We ran HSE06 on r2SCAN geometries on an O atom (neighbours In at 2.08 Å (which has 5 O), In at 2.17 Å (5 O), In at 2.19 Å (5 O), Zn at 2.25 Å (5 O); 2.54 Å from the defect) at an O vacancy (charge +1; the missing O was bonded to 3 In and 1 Ga; nearest metals In at 2.1 Å, In at 2.3 Å, Ga at 2.3 Å, In at 2.5 Å and Ga at 3.4 Å) in amorphous InGaZnO4 (remark: not checked against measurements; a learned potential made the glass; it may ionize in a larger cell; this form is never the stable one in HSE06) and found that its isotropic ¹⁷O hyperfine coupling is -84.8 MHz, its principal ¹⁷O hyperfine value (smallest in size) is -78.7 MHz, its principal ¹⁷O hyperfine value (middle in size) is -80.3 MHz and its principal ¹⁷O hyperfine value (largest in size) is -95.3 MHz.